Computed values

Within DFT-r2SCAN, Zn interface diffusion at the Ru(0001) ∥ TiN(111) CSL interface (Ti termination) (domain-matched at 16:13 surface unit cells, 13.9° twist, TiN carrying strains of 0.3% and 0.3%) (remark: this method missed its lab check; an idealized interface) is found to have a migration energy of the Zn–vacancy pair on Ru sites along [21̄1̄0] of 2.11 eV and a migration energy of the Zn–vacancy pair on Ru sites along [011̄0] of 2.11 eV.